Simulation summary

| compound | case | functional | remark | result |
|---|---|---|---|---|
| amorphous oxide of In and Zn in the atomic ratio 1:1 | O atom (bonded to 2 In and 1 Zn; 2.79 Å from the defect) at an O vacancy holding one H (charge +1; as H on metal; the missing O was bonded to 4 In; nearest metals In at 2.1 Å, In at 2.1 Å, In at 2.4 Å, In at 2.5 Å and In at 3.6 Å) | HSE06 on r2SCAN geometries | such values missed their lab check; a learned potential made the glass | ¹⁷O quadrupolar coupling constant C_Q 5.29 MHz |
| gaseous FeCl3 | name: iron trichloride | binary-encounter-Bethe (BEB) theory on Hartree-Fock orbitals with an ωB97M-V threshold | not checked against measurements; Hartree-Fock's electronic state may differ from DFT's | total EI cross section (12 eV) 0.0276 Å²; total EI cross section (15 eV) 0.979 Å²; total EI cross section (20 eV) 3.89 Å²; total EI cross section (30 eV) 7.63 Å²; total EI cross section (50 eV) 10.8 Å²; total EI cross section (70 eV) 11.4 Å² |
| post-reaction complex of the ligand exchange SnCl4 + AlI3 → SnCl3I + AlClI2 in the gas phase | singlet | ωB97X-D3(BJ) | - | Al–Cl distance (bond formed in the reaction) 2.15 Å; Mayer bond order of the new Al–Cl bond made by the reaction 0.96 |
| the gas-phase dissociative electron attachment e⁻ + SbCl3(OH2) → SbCl2(OH2) + Cl⁻ | - | PBE0-D3(BJ)//ωB97X-D3(BJ) | not checked against measurements | thermochemical threshold E_th(0 K) -0.09 eV |